First-principles data

Zn atom at the [1-100]-axis symmetric tilt grain boundary on the (11-24) plane of hcp Ru, A = 0.65 nm² per solute by DFT-r2SCAN (remark: this method missed its lab check) => segregation energy at the most stable site, relative to a substitutional site in bulk Ru (negative = favorable segregation) -0.74 eV